With LDA, we obtain for AlBN2 (space group #156) (under biaxial strain of -3.6% in the (0001) plane) an energy difference ΔE with respect to the unstrained lattice of 42.80 meV atom⁻¹ and an average in-plane normal stress (+ tensile, − compressive) of -25.48 GPa. With PET-MAD-S 1.6 (machine-learned potential), we obtain for an ultrathin sheet of GeIn2Te4 a mean 2D Young's modulus of 49.80 N/m.